Computed values

[r2SCAN+rVV10] mercury technetium chloride Hg2TcCl8 in C2/m, monoclinic: closest Tc–Cl contact distance = 2.36 Å, closest Hg–Cl contact distance = 2.56 Å